Simulation summary

| Compound | Space group | System | Method | Remark | Result |
|---|---|---|---|---|---|
| Pt(CH2CHCH2)2 adsorbed on the Pt(111) surface | - | - | r2SCAN+rVV10//rev-vdW-DF2 | the same calculation in rev-vdW-DF2 missed its lab check on binding energies | harmonic free energy of adsorption at 10 Pa (200 °C) -2.38 eV; harmonic free energy of adsorption at 10 Pa (300 °C) -2.07 eV; harmonic free energy of adsorption at 10 Pa (400 °C) -1.77 eV |
| GaP | F-43m, #216 | H_i at the 30° Ga-core Shockley partial, Burgers vector 1/6⟨112⟩, line along ⟨110⟩, glide plane (111), core structure: glide set, with its core atoms paired along the line, one defect per 15.4 Å of line | r²SCAN | this method missed its lab check in Si; includes the potential of a charged line, which depends on the cell | binding energy to the dislocation (positive if they attract, Fermi level 0.42 eV above the valence band) 1.65 eV; binding energy to the dislocation (positive if they attract, Fermi level 1.47 eV above the valence band) 0.77 eV |
| HfSiO4 | I41/amd | F on O's site next to P on Si's site, charge -4, C1 symmetry, local vibrational mode: the 3rd highest of 3, mostly of atoms other than the defect's P and F, in a phonon gap | r²SCAN | may lie within the host's longitudinal optical band | share of the mode's kinetic energy (on a nearby O, the highest in share of 5 such) 0.18; share of the mode's kinetic energy (on an O 1.67 Å from the defect's P) 0.10; share of the mode's kinetic energy (on an O 2.61 Å from the defect's F) 0.10; share of the mode's kinetic energy (on a Si 2.13 Å from the defect's P) 0.10; share of the mode's kinetic energy (on a nearby O, the 2nd highest in share of 5 such) 0.10; share of the mode's kinetic energy (on a nearby O, the 3rd highest in share of 5 such) 0.08 |
| reaction of [Rh(H2O)6]³⁺ with C2H3O2⁻ in water to give [Rh(C2H3O2)(H2O)5]²⁺ and H2O | - | ligand, in any protonation state: acetate | PBE0-D3(BJ)/SMD//B3LYP-D4 with no outer waters | the same calculation in ωB97M-V/SMD missed its lab check; the method's mean absolute error on like measurements is 10.0 log units | log10 of the binding constant at 25 °C 18.7 |
| ordered Hf0.5Zr0.5O2 | Pc, #7 | La_Zr-Al_Hf associate, polar orthorhombic phase, Hf and Zr in alternate (001) planes, charge -2, atom: Zr with 7 O at 1.99 to 2.32 Å, 3.8 Å from the defect | r2SCAN ΔSCF | such values missed their lab check, which had only other elements | core-level Zr 3d binding-energy shift (relative to the perfect crystal) -0.57 eV; initial-state part of the Zr 3d shift (relative to the perfect crystal) -0.57 eV; final-state (screening) part of the Zr 3d shift (relative to the perfect crystal) 0.00 eV |
| zinc-blende GaAs | F-43m | interstitial Ti, charge +1, spin 3/2, about Td symmetry, nucleus: As with 4 Ga at 2.46 to 2.53 Å and 1 Ti at 2.85 Å, 2.85 Å from the atom with the most spin, mean of 6 alike | r2SCAN on HSE06 geometries | - | quadrupole coupling eQVzz/h of ⁷⁵As -11.6 MHz; net spin on the atom (in its Voronoi cell) 0.086 electrons |
| amorphous In-Zn oxide (In:Zn = 1:3) | - | O atom (neighbours Zn at 2.06 Å (which has 3 O), In at 2.12 Å (5 O), In at 2.17 Å (5 O), In at 2.33 Å (6 O); 2.72 Å from the defect) at an O vacancy (charge 0; the missing O was bonded to 1 In and 3 Zn; nearest metals Zn at 1.6 Å, Zn at 1.8 Å, Zn at 1.8 Å, In at 2.6 Å and Zn at 3.1 Å), 1 eV broadening, energy scale calibrated to ZnO's measured peak | r2SCAN with a full core hole | not checked against measurements; a learned potential made the glass | peak cross-section of the O K-edge absorption (1st of 3 peaks) 1.17 Mb; peak cross-section of the O K-edge absorption (2nd of 3 peaks) 0.54 Mb; peak cross-section of the O K-edge absorption (3rd of 3 peaks) 0.66 Mb |
| TiAl | P4/mmm, #123 | L1₀, uniaxial strain perpendicular to (001), in-plane lattice clamped | r²SCAN | run without spin, though a magnetic state lies lower at the highest stress; past the first instability in r2SCAN | volume change (at 6% tensile strain) 6.0 %; volume change (at 9% tensile strain) 9.0 %; volume change (at 12% tensile strain) 12.0 %; volume change (at 15% tensile strain) 15.0 %; volume change (at 18% tensile strain) 18.0 %; volume change (at 21% tensile strain) 21.0 % |